First-principles data

| crystal | symmetry | functional | result | experiment |
|---|---|---|---|---|
| RhSeCl | P63mc | r2SCAN+rVV10 | density 5.78 g/cm³; energy above competing phases -52 meV/atom; cohesive energy 4.04 eV/atom | - |
| CdPt3O6 | Cmmm | r²SCAN | density 11.23 g/cm³; energy above competing phases -60 meV/atom; cohesive energy 4.35 eV/atom | - |
| CsCl-type LaCd | Pm3̄m | PBEsol | density 7.24 g/cm³; states at Fermi level 1.34 per eV per atom | - |
| CsYbAuHg₃ | P3m1 | PBEsol | density 10.15 g/cm³; states at Fermi level 0.77 per eV per atom | - |
| Ba₁₅SrTi₁₆O₄₈ | R3m | r2SCAN+rVV10 | density 5.98 g/cm³; energy above competing phases 1 meV/atom; cohesive energy 6.62 eV/atom | - |
| CaAuZn | Pnma | BEEF-vdW | density 7.40 g/cm³; states at Fermi level 0.53 per eV per atom | - |
| Hg₃GeF₆ | C2/m | rev-vdW-DF2 | density 7.10 g/cm³; energy above competing phases 22 meV/atom | - |
| AsTeI | P-3m1 | r2SCAN+rVV10 | density 5.68 g/cm³; energy above competing phases 9 meV/atom; cohesive energy 2.45 eV/atom | - |
| BiTh₂SbN₂ | Pccm | r²SCAN | density 9.40 g/cm³; energy above competing phases 39 meV/atom; cohesive energy 5.80 eV/atom; states at Fermi level 0.16 per eV per atom | - |
| NaAgSb | F4̄3m | r²SCAN | density 5.71 g/cm³; energy above competing phases 106 meV/atom; cohesive energy 2.36 eV/atom; states at Fermi level 0.54 per eV per atom | - |
| LiCuS4 | P2/m | r²SCAN | density 3.25 g/cm³; cohesive energy 3.31 eV/atom; states at Fermi level 0.425 per eV per atom | - |
| Hf₂InC MAX phase | P6₃/mmc | r²SCAN | density 11.42 g/cm³; cohesive energy 6.50 eV/atom; states at Fermi level 0.23 per eV per atom | density 11.57 g/cm³ (theoretical density from lattice parameters) |
| ZnAuPS₄ | I4̄ | r²SCAN | density 4.61 g/cm³; energy above competing phases 64 meV/atom; cohesive energy 3.24 eV/atom | - |
| Th₅Bi₃Sb | P6₃/mcm | r2SCAN+rVV10 | density 11.66 g/cm³; energy above competing phases -10 meV/atom; cohesive energy 5.48 eV/atom; states at Fermi level 0.80 per eV per atom | - |
| GaCrS2 | Cm | r2SCAN+rVV10 | density 3.95 g/cm³; cohesive energy 3.94 eV/atom | - |
| GeAsSe | C2/m | r2SCAN+D4 | density 4.70 g/cm³ | GeAsSe (Pnna): density 5.03 g/cm³ (X-ray density, X-ray diffraction) |
| Ca₃Bi₂Ge₃O₁₂ | Ia3̄d | r²SCAN | density 5.76 g/cm³; energy above competing phases 35 meV/atom; cohesive energy 5.03 eV/atom | - |
| Ba3W2O9 | Cm | r²SCAN | density 7.68 g/cm³; cohesive energy 6.32 eV/atom | - |
| Ta₂Pt₂GaAl | Cmcm | HSE06 | density 15.13 g/cm³; energy above competing phases 133 meV/atom | - |
| NbAuB | Cmcm | r²SCAN | density 12.38 g/cm³; cohesive energy 5.85 eV/atom; states at Fermi level 0.314 per eV per atom | - |
| BaAuPb₃ | P4/nmm | r²SCAN | density 9.89 g/cm³; energy above competing phases 24 meV/atom; cohesive energy 3.23 eV/atom; states at Fermi level 0.45 per eV per atom | - |
| LiZrPt₂ | Fm3̄m | r²SCAN | density 12.46 g/cm³; energy above competing phases 44 meV/atom; cohesive energy 5.60 eV/atom; states at Fermi level 0.46 per eV per atom | - |
| LaYS₃ | Pnma | r²SCAN | density 4.24 g/cm³; energy above competing phases 15 meV/atom; cohesive energy 5.84 eV/atom | - |
| α-ZrNCl | Pmmn | r²SCAN | density 3.78 g/cm³; energy above competing phases 40 meV/atom; cohesive energy 6.01 eV/atom | - |
| HgIn₃Sb₃Te | R3m | r2SCAN+rVV10 | density 6.18 g/cm³; energy above competing phases 13 meV/atom; cohesive energy 2.62 eV/atom; states at Fermi level 0.00 per eV per atom | - |
| BN | Imm2 | r2SCAN+D4 | density 1.96 g/cm³; energy above competing phases 133 meV/atom | BN (zincblende, F-43m): density 3.45 g/cm³ (298 K) |
| Ti₂SnB | P6₃/mmc | r²SCAN | density 5.85 g/cm³; cohesive energy 5.26 eV/atom; states at Fermi level 0.339 per eV per atom | - |
| SrRuPbH₆ | F4̄3m | r²SCAN | density 6.22 g/cm³; energy above competing phases 35 meV/atom; cohesive energy 3.08 eV/atom | - |
| Ni₂TiTe₂ | R3̄m | r2SCAN+rVV10 | density 6.98 g/cm³; energy above competing phases 42 meV/atom; cohesive energy 4.45 eV/atom; states at Fermi level 0.44 per eV per atom | - |
| La₆Ge₂I₃Br₄ | C2/m | r2SCAN+rVV10 | density 5.20 g/cm³; energy above competing phases 29 meV/atom; cohesive energy 4.60 eV/atom; states at Fermi level 0.34 per eV per atom | - |
| KSbTe2 | R-3m | r2SCAN+rVV10 | density 4.91 g/cm³; energy above competing phases -15 meV/atom; cohesive energy 2.78 eV/atom | - |
| TlPt2S3 | P-3m1 | r2SCAN+rVV10 | density 8.98 g/cm³; energy above competing phases -34 meV/atom; cohesive energy 4.50 eV/atom | - |